{"compound": "BiTi₈O₇ (010)/ZnCl₂ (100) interface", "method": "r²SCAN+rVV10 with HSE06 band edges", "remark": "this method failed a lab check: a barrier's change between two metals on one substrate", "Schottky barrier height for electrons [eV]": 1.86, "Schottky barrier height for holes [eV]": 3.71}
{"compound": "P-6m2 WN(10-10) on Fm-3m Li2Te(110), fit 3", "method": "r²SCAN+rVV10 with HSE06 band edges", "remark": "this method failed a lab check: a barrier's change between two metals on one substrate", "Schottky barrier height for electrons [eV]": 2.12, "Schottky barrier height for holes [eV]": 0.803}